r²SCAN+rVV10 run on H (hydrogen) (P6₃/mmc) finished: distance to the next valence band = 0.32 eV
r2SCAN run on InGeO₃ (P3̄1m) finished: distance to the next valence band = 1.00 eV
r2SCAN run on Sr₃TeO₄I₂ (Amm2) finished: distance to the next valence band = 0.23 eV
r²SCAN+rVV10 run on Ca₂GeTe₄ (Pnma) finished: distance to the next valence band = 0.00 eV
r²SCAN+rVV10 run on C20H36NiS8 (P-1) finished: distance to the next valence band = 0.72 eV
r2SCAN run on AgPr₂LiO₂Se₂ (P4̄m2) finished: distance to the next valence band = 0.00 eV
r2SCAN run on Ba₂CaB₂O₆ (C2/m) finished: distance to the next valence band = 0.00 eV
r²SCAN+rVV10 run on Ba2SrSnSe4 (P2/m) finished: distance to the next valence band = 0.86 eV
r2SCAN run on AlInTeO₆ (P3̄1c) finished: distance to the next valence band = 0.00 eV
r2SCAN run on Be₂BaH₆ (C2/c) finished: distance to the next valence band = 0.24 eV
r²SCAN+rVV10 run on MoW₃Se₈ (P6̄m2) finished: distance to the next valence band = 0.06 eV
r2SCAN run on ZrPbSiO₅ (C2/c) finished: distance to the next valence band = 0.58 eV
r2SCAN run on NaZnPO₄ (sodium zinc phosphate) (I4̄) finished: distance to the next valence band = 0.07 eV
r2SCAN run on LiNbP₂O₈ (C2/m) finished: distance to the next valence band = 0.21 eV
r²SCAN+rVV10 run on Cu₂HgI₄ (copper(I) tetraiodomercurate(II)) (P4̄2m) finished: distance to the next valence band = 0.00 eV
r2SCAN run on Ag₂SrSiSeS₃ (P1) finished: distance to the next valence band = 1.61 eV
r2SCAN run on Mg₅SrP₄ (P3̄m1) finished: distance to the next valence band = 0.18 eV
r2SCAN run on Y₃SbO₃ (C2/m) finished: distance to the next valence band = 0.05 eV
r²SCAN+rVV10 run on KCdIrCl6 (P312) finished: distance to the next valence band = 0.00 eV
r2SCAN run on LaAcPa2O8 (I-4m2) finished: distance to the next valence band = 0.20 eV
r2SCAN run on ScBe₂KF₈ (C2/m) finished: distance to the next valence band = 0.00 eV
r2SCAN run on AgCuP2S6 (C2/c) finished: distance to the next valence band = 0.00 eV
r²SCAN+rVV10 run on Li3Tl2I5 (C2/m) finished: distance to the next valence band = 0.35 eV
r²SCAN+rVV10 run on Ca₃GeBr₈ (R3̄m) finished: distance to the next valence band = 0.92 eV